Calculated properties

LAK run on Al2BNAsP [Cm] (remark: doubtful: it includes the strain energy of another functional's geometry) finished: formation energy referenced to the Cm phases of Al2BNP2 and Al2BNAs2 = -7.551 meV per atom